First-principles data

Formula, Space group, System, Functional, Remark, Result
third saddle point along the aqueous-phase hydrolysis of the Si-N bond of the Si(NH₂)₂(OH)-NHSiH₃ cluster (silicon nitride model), -, "6 further explicit waters, in pure water, associative path; at this point: 2 H transfers", B3LYP-D4/C-PCM, -, silicon–nitrogen separation along the bond to the leaving group 1.733 Å; magnitude of the imaginary frequency ν‡ 801 cm^-1
reactant complex of the gas-phase ligand exchange TaH3Cp2 + Al(CH3)3 → TaH3(CH3)Cp + Al(CH3)2Cp, -, spin multiplicity 1, ωB97X-D3(BJ), -, distance between the Al and C atoms that become bonded in the reaction 3.34 Å; Al-C Mayer bond order (bond formed by the reaction) 0.02
CoSi, P213, "B20 structure, in tension along [111], other stresses relaxed", DFT (r2SCAN), -, volumetric strain at a tensile strain of 15% 7.1 %; volumetric strain at a tensile strain of 17.5% 8.2 %; volumetric strain at a tensile strain of 20% 9.4 %; volumetric strain at a tensile strain of 22.5% 10.5 %; volumetric strain at a tensile strain of 25% 11.6 %; volumetric strain at a tensile strain of 27.5% 12.7 %
reactant complex (RC) of the silylation Ta(CH₃)₃Cl₂(g) + Si₂H₆(g) → Ta(SiH₃)(CH₃)₂Cl₂(g) + SiH₃CH₃(g), -, spin multiplicity 1, PBE0-D3(BJ)//ωB97X-D3(BJ), not checked against measurements, relative enthalpy ΔH at 298 K (isolated reactants taken as zero) -9.3 kJ/mol